2H-phase WSe$_2$ (P63/mmc) with 6.25% substitution of Cl for Se (dopant density 2.0×10²¹ cm⁻³), periodically doped bulk layered solid, neutral dopants, cell held at the pristine r2SCAN+rVV10 size and shape, no spin-orbit interaction by TASK on r2SCAN+rVV10 geometries (remark: not checked against measurements; the sampled k-points may miss some valleys) => height of the Fermi level above the conduction band bottom in the undoped crystal with the same free-electron density and a uniform neutralising background 0.233 eV
zirconium at the coincidence-lattice interface between Ru(0001) and the Si-terminated (111) face of cubic 3C-SiC, 0.76 nm² of interface per solute atom, surface cell ratio 4:3, relative rotation 30°, residual SiC strain 1.4% / 1.4% by r2SCAN (remark: this method missed its lab check; an idealized interface, with no sites tried inside the SiC; a lower, rearranged form on a fracture surface isn't counted) => Rice-Wang change in work of separation per solute atom, solute on the Ru fracture surface (negative if embrittling) 0.25 eV, change in the Griffith work of interfacial separation due to the solute (solute on the Ru fracture surface) 0.05 J/m²
AlSb [F$\bar{4}$3m, No. 216], Ag$_{Al}$, each chemical potential set to the energy per atom of the pure element by HSE06 (remark: not checked against measurements) => midgap formation energy 1.58 eV, ground-state defect charge for E$_F$ − E$_V$ = E$_g$/2 -2 e, formation energy in the 0 charge state with the Fermi level at the valence band maximum 2.19 eV, formation energy in the -1 charge state with the Fermi level at the valence band maximum 2.57 eV, formation energy in the -2 charge state with the Fermi level at the valence band maximum 3.33 eV
AlRh [Pm$\bar{3}$m, No. 221], Nb solute, Δμ$_i$ ≤ 0 and vacancy E$_f$ ≥ 0 as the only bounds on the rich limits, no limits from other compounds by PBEsol on r2SCAN geometries (remark: the same calculation in r2SCAN missed its lab check; this route is in doubt) => equilibrium E$_a$ for Rh-vacancy-assisted diffusion from the ground-state site, Rh-rich 8.34 eV, Q (V_Rh mechanism, equilibrium, Al-rich, from the most stable site) 3.46 eV
Si$_2$H$_6$(ads) → SiH$_3$SiH$_2$(ads) + H(ads) on Ru(10$\bar{1}$5) at an O precoverage of 8.9 nm⁻², A = 1.35 nm² by r2SCAN+rVV10//rev-vdW-DF2 (remark: the same calculation in rev-vdW-DF2 missed its lab check on clean surfaces' barriers; the search may have missed a lower arrangement of the layer; the barrier may be too low, as DFT didn't follow the whole path) => transition-state level on the energy profile, with the gas-phase reactant as zero -1.29 eV
added Hf atom in a-SiN:H (H content 20 at.%), ensemble mean over amorphous models, lowest-energy site in each by r2SCAN (remark: not checked against measurements; the glass is a bond-switching model) => transition level (4+/2+) above E$_v$ 0.33 eV, transition level (2+/0) above E$_v$ 1.35 eV
non-crystalline In-Zn oxide of metal composition In:Zn = 2:1, In atom (bonded to 5 O at 2.04 to 2.22 Å), defect-free, melt-quenched sample 8 by LAK on r2SCAN geometries (remark: such values missed their lab check, which had only other elements; a learned potential made the glass; the sign means little, as η is near 1) => nuclear quadrupole interaction constant C_Q(¹¹⁵In) 146 MHz
non-crystalline In-Ga oxide of metal composition In:Ga = 2:1, O vacancy holding one H (charge 0; as H on metal; the missing O was bonded to 2 In and 2 Ga; nearest metals Ga at 1.9 Å, Ga at 2.1 Å, In at 2.2 Å, In at 2.6 Å and Ga at 3.4 Å) by HSE06 (remark: not checked against measurements; a learned potential made the glass; the structure isn't a minimum in HSE06; it may ionize in a larger cell) => relative energy E$_{rel}$ (zero at the mean of the two neighboring charge states, positive for a never-stable form) 0.87 eV
a-In–Ga–Zn–O with cation ratio In:Ga:Zn = 2:1:1, Ga atom (bonded to 5 O; 3.96 Å from the defect) at interstitial H (charge -1; as a hydroxyl; nearest metals In at 2.4 Å, Ga at 2.5 Å, In at 2.8 Å, In at 2.8 Å and In at 3.2 Å) by r2SCAN (remark: such values missed their lab check; a learned potential made the glass; it may ionize in a larger cell; metals trap two of the electrons, and in HSE06 such forms are almost never as stable as charge +1; includes a lasting rearrangement of the glass) => C_Q(⁷¹Ga) 15.9 MHz, asymmetry parameter η of the electric field gradient tensor 0.76
the reaction Ni(iPr-dad)2(g) + Al(CH3CH(CH2)CH3)3(g) → NiAl(s) + 2 iPr-dad(g) + 3 CH3C(CH2)CH3(g) + 3/2 H2(g), iPr-dad: 1,4-diisopropyl-1,4-diazabutadiene by r2SCAN+rVV10//rev-vdW-DF2 (remark: this method missed its lab check, putting depositions too far uphill) => reaction energy (electronic) 1.92 eV, Gibbs reaction energy at 200 °C, all gases at 1 bar each -2.10 eV, Gibbs reaction energy at 300 °C, all gases at 1 bar each -2.83 eV, Gibbs reaction energy at 400 °C, all gases at 1 bar each -3.56 eV
the reaction CH3CH2CH3* → CH3CHCH3* + H* on W(110) by r2SCAN+rVV10//rev-vdW-DF2 (remark: not checked against measurements) => ΔE$_{rxn}$ (species adsorbed separately) -0.65 eV
polar dissociation of an isolated Co(CF$_3$)(CO)$_4$ molecule to Co(CO)$_4$⁺ and CF$_3$⁻ by electron impact by ωB97M-V//ωB97X-D3(BJ) (remark: not checked against measurements; far from the other functionals; a ground state's spin is unsure) => minimum energy thermochemically required for the reaction at 0 K 7.38 eV
hydrogen abstraction from HCOOH* by acac*, yielding HCOO* and Hacac*, on Pt(111), Hacac: acetylacetone (enol), acac: acetylacetonate by rev-vdW-DF2 => O-H bond length in the transition state (breaking bond) 1.24 Å, O-H bond length in the transition state (forming bond) 1.18 Å, abs(ν$_{imag}$) at the TS, rigid slab 457 cm⁻¹, transition-state net Bader charge of the adsorbate -0.46 e, ZPE(TS) − ZPE(reactant state) -0.08 eV
amorphous In-Ga-Zn oxide (In:Ga:Zn = 1:1:4), 12 O atoms (those within 4 Å of the defect) at interstitial H (charge -1; as H on metal; nearest metals Zn at 1.9 Å, In at 1.9 Å, Zn at 2.2 Å, Zn at 2.5 Å and Zn at 3.2 Å) by r2SCAN (remark: not checked against measurements; a learned potential made the glass; usually not the lowest form at this charge; includes a lasting rearrangement of the glass; without the cell's charged background, about 0.2 eV higher per unit of positive charge) => mean initial-state chemical shift in O 1s binding energy with respect to the same sites in the defect-free host -0.18 eV
Si [P63/mmc], hexagonal-diamond structure, in tension along [2-1-10], other stresses relaxed by r2SCAN => deformation energy ΔE at 15% strain in tension 195.3 meV per atom, deformation energy ΔE at 17.5% strain in tension 252.3 meV per atom, deformation energy ΔE at 20% strain in tension 312.4 meV per atom, deformation energy ΔE at 22.5% strain in tension 374.0 meV per atom, deformation energy ΔE at 25% strain in tension 435.6 meV per atom, deformation energy ΔE at 25.6% strain in tension 450.5 meV per atom
SiH$_3$N(CH$_3$)$_2$* dissociation to SiH$_2$N(CH$_3$)$_2$* and H* on the Co/Si-terminated CoSi(100) surface at a preadsorbed N(CH$_3$)$_2$ coverage of 3.4 nm⁻², A = 1.17 nm² by harmonic transition-state theory on rev-vdW-DF2 (remark: this method missed its lab check on clean surfaces' barriers; the layer rearranges into a higher form than its reference, and a lower one may exist; may be too fast, as any rise to the separated fragments isn't counted) => log10 γ (reaction probability per gas-phase collision with the surface, no blocking by the layer, 300 °C) 0.0